First-principles data

Formula & Space group & Method & 589 nm reflectivity [%] & Refractive index n (λ = 589 nm) & Extinction coefficient at 589 nm & Refractive index n (λ = 193 nm) & Extinction coefficient at 193 nm \\
\hline
Au2Ag2Ga & P4/mbm & TASK & 82.91 & 0.926 & 4.239 & 1.118 & 1.420 \\